PtPd$_2$Au (P4/mmm) (at the lattice parameters of PtPd$_2$Cu) was studied in PBEsol+DMFT, where its largest paramagnetic-state d-shell local moment at long times equals 0.066 μ_B, its highest instantaneous on-site magnetic moment of the d electrons equals 0.714 μ_B and its quasiparticle mass enhancement 1/Z equals 1.060.

I$_3$F (Cmc2$_1$) was studied in rVV10, where its volume per atom equals 36 Å³ per atom.

Ga5N2PAs2 (R3m) was studied in r2SCAN, where its volume per atom equals 17 Å³ per atom.

Within Hartree-Fock, Ba$_2$RhVO$_6$ (Fm$\bar{3}$m) is found to have a volume per atom of 13 Å³ per atom.

Within PET-MAD-S 1.6 (machine-learned potential), Ba$_2$CaSnSe$_3$S (Pm) is found to have an aggregate shear-wave velocity V$_S$ of 2.330 km/s and a Debye temperature Θ$_D$ from the average sound velocity of 245.8 K.

Within PBEsol, Mg$_3$Ta$_2$NbPt$_6$ (Cmmm) is found to have a bulk modulus B of 179 GPa.

Within HSE06, KAg$_2$SbSe$_3$S (Cm) is found to have a computed VBM–CBM gap of 1.3 eV.

SrAs$_2$O$_6$ (P$\bar{3}$1m) was studied in r2SCAN, where its average high-frequency dielectric constant equals 3.265, its zero-frequency electronic refractive index (directional average) equals 1.807 and its birefringence (n$_e$ − n$_o$) equals -0.155.